Calculated properties

We ran DD-PBE0 on HSE06 geometries on the Li-Fe pair (Li_Ga–Fe_Ga) in GaN (charge 0, spin 5/2, about C1 symmetry, nucleus: Ga with 4 N at 1.94 to 1.95 Å, 3.21 Å from the atom with the most spin) (remark: the ground state is unsure; may be spin-contaminated) and found that its quadrupole coupling eQVzz/h of ⁶⁹Ga is 9.21 MHz and its net spin on the atom (in its Voronoi cell) is 0.018 electrons.

We ran optB88-vdW//rev-vdW-DF2 on CH₃CH₂I* → CH₂CH₂I* + H* on Mo(110) already carrying 5.3 × 10¹⁴ Br adatoms/cm² (1.12 nm² of surface per periodic cell) (remark: the same calculation in rev-vdW-DF2 missed its lab check on clean surfaces' barriers; the layer rearranges into a higher form than its reference, and a lower one may exist; the clean surface's value is doubtful; the saddle is mainly another motion than the bond's breaking; further bonds break past the saddle) and found that its energy of the transition state less that on the clean surface, both relative to the gas is 0.70 eV.

We ran r2SCAN ΔSCF on r2SCAN+rVV10 geometries on a surface Hf atom (bonded to 5 O, and to Br of the adsorbate; 1.7 Å below the adsorbate-free surface's top heavy atom) beside reacted HBr (split into Br (on Hf) and H (on O)) on clean amorphous HfO₂ (surface coverage 0.84 nm⁻²) (remark: its lab check passed, but had no case like this; one small patch, and a learned potential made the glass; its calibration, in a metal, may not carry over; other products may be lower; less sure for a transition metal in a compound) and found that its core-level Hf 4f7/2 binding energy (from the vacuum level of the adsorbate-free surface, calibrated to one measured line) is 22.04 eV.

When Mg at the (112̄4)[11̄00] symmetric tilt grain boundary in hcp Ru (1.55 solutes per nm² of boundary) is calculated with DFT (PBEsol) (remark: the same calculation in r2SCAN missed its lab check), the segregation energy from its most stable site in bulk Ru (negative if bound) (most stable site) is -1.09 eV.